TASK on r2SCAN geometries predicts that bulk AlSb (F-43m) in which 1.56% of the antimony sites are occupied by tellurium (impurity density 2.7×10²⁰ cm⁻³) (periodically repeated neutral impurity, at the pure host's r2SCAN+rVV10 lattice constants, SOC not included) (remark: the same calculation in HSE06 missed its lab check) has a Fermi energy referenced to the VBM of 2.171 eV, an electron conductivity effective mass of 0.383 m_0 and a ħω_p of 0.982 eV.
LAK on r2SCAN geometries predicts that an O atom (bonded to 3 Ga at 1.81 to 1.91 Å) in indium gallium oxide (amorphous, 1 In per 5 Ga) (pristine, quenched model 6) (remark: such values missed their lab check; a learned potential made the glass) has a ¹⁷O quadrupole coupling constant (C_Q) of 4.54 MHz.
HSE06-D3//r2SCAN+rVV10 predicts that WF6 on α-Al2O3(0001) chlorinated to 5.1 terminal Cl per nm², with 5.1 bridging OH per nm² (not dissociated, surface concentration 0.73E14 cm-2) (remark: not checked against measurements; at best metastable, as a reacted form is lower in r2SCAN+rVV10) has an E_slab+ads − E_slab − E_ads,free of -0.29 eV.
HSE06 on r2SCAN+rVV10 geometries gives polar orthorhombic (Pca21) ZrO2 with Ga on 6.25% of the cation sites and compensating vacancies on 1.56% of the O sites ((111) film, 0% biaxial strain, Zr30Ga2O63 SQS cell, homogeneous polarization switching via Pbcm with O crossing the cation planes) (remark: not checked against measurements) an energy barrier for polarization reversal of 159.1 meV per formula unit.
binary-encounter-Bethe (BEB) theory on G0W0 levels//ωB97X-D3(BJ) predicts that gaseous GaMe2(iBu) (name: isobutyldimethylgallium) (remark: not checked against measurements) has an electron-impact total ionization cross section (TICS) at 10 eV of 0.143 Å², an electron-impact total ionization cross section (TICS) at 12 eV of 0.754 Å², an electron-impact total ionization cross section (TICS) at 15 eV of 2.98 Å², an electron-impact total ionization cross section (TICS) at 20 eV of 8.09 Å², an electron-impact total ionization cross section (TICS) at 30 eV of 15.2 Å² and an electron-impact total ionization cross section (TICS) at 50 eV of 20.8 Å².
DFT (r2SCAN) gives an O atom (bonded to 4 Zn; 3.81 Å from the defect) at an O vacancy with one H 2.3 Å away (charge -1; as H on metal; the missing O was bonded to 1 Ga and 3 Zn; the metals nearest to the vacant site are Zn at 1.3 Å, Ga at 1.5 Å, Zn at 2.0 Å, Zn at 2.4 Å and Zn at 3.5 Å) in gallium zinc oxide (amorphous, 1 Ga per 5 Zn) (remark: not checked against measurements; a learned potential made the glass; metals trap two of the electrons, and in HSE06 such forms are almost never as stable as charge +1; without the cell's charged background, about 0.2 eV higher per unit of positive charge; with the core hole its sign may differ) an initial-state chemical shift of the O 1s binding energy from its mean in the defect-free film of -0.32 eV and an initial-state O 1s core-level binding energy shift relative to the same atom in the defect-free structure of 0.12 eV.
optB88-vdW on rev-vdW-DF2 geometries predicts that an ordered monolayer of the alkyne C10H18 (R-C≡CH → RCC* + ½ H2, R = octyl) on bare (111)-oriented platinum surface (remark: not checked against measurements; a small difference, which magnifies errors) has a differential reaction energy per molecule from 3.75 to 4.28 molecules/nm² (negative = favorable) of -1.2 eV and a differential reaction energy per molecule from 4.28 to 5.00 molecules/nm² (negative = favorable) of -2.4 eV.
HSE06-D3(BJ)//r2SCAN+rVV10 with a ωB97M-V cluster correction predicts that the reaction O-H* + O-SiMe(OMe)2* → (O)2SiMe(OMe)* + MeOH (later ligand exchange; following O-H* + SiMe(OMe)3 → O-SiMe(OMe)2* + MeOH; the grafted Si is bonded to one O of the surface) on non-crystalline SiO2 bearing 4.1 surface OH groups per nm² (1.45 nm² supercell) (remark: not checked against measurements; one patch of a glass that a learned potential made) has a ΔE_rxn (to separated products) of 0.69 eV, a reaction energy to the adsorbed products, before desorption of 0.36 eV and a ΔE for desorption of the volatile product of 0.32 eV.
rev-vdW-DF2//r2SCAN+rVV10 gives the removal of one surface atom as Ta(g) on tantalum (110) surface, bare before adsorption, with 13.0 × 10¹⁴ O atoms/cm² adsorbed (0.92 nm² surface cell) (remark: not checked against measurements; an upper bound) an energy of removal at the most favourable site found, using surface ligands where any are needed of 8.28 eV.
harmonic transition-state theory on rev-vdW-DF2 gives the reaction PtF6* → PtF5* + F* on Si-terminated PtSi(011) (axes b < a < c) precovered with 5.1 F per nm² (surface cell area 1.58 nm²) (remark: this method missed its lab check on clean surfaces' barriers; the surface itself rearranges; an adsorbed state may be short-lived; the barrier may be too high, as the path starts above the reactants' lowest state; the layer rearranges into a higher form than its reference, and a lower one may exist; a lower path, on which other bonds change too, may exist; may be too fast, as any rise to the separated fragments isn't counted; further bonds break past the saddle) a log10 of the rate constant of the forward reaction in s⁻¹ at 200 °C of 8.4, a log10 of the rate constant of the forward reaction in s⁻¹ at 300 °C of 9.3 and a log10 of the rate constant of the forward reaction in s⁻¹ at 400 °C of 9.9.
DFT (r2SCAN) predicts that Ru at the Al position in Ga3AlP4 (P-43m) (alloy with ordered site occupancies) (remark: this charge state isn't settled) has a closest ruthenium–phosphorus distance, charge state -1 of 2.30 Å and a Ru off-site displacement, q = -1 of 0.01 Å.
rev-vdW-DF2 gives splitting of SiHOCH(CH3)2* into CH3CH(CH3)O* + SiH* on the mixed silicon/titanium-terminated Ti5Si3(0001) surface (remark: this method missed its lab check; the program warned about an electronic state; the barrier may be too low, as DFT didn't follow the whole path) a forward activation barrier from the adsorbed reactant of 0.36 eV.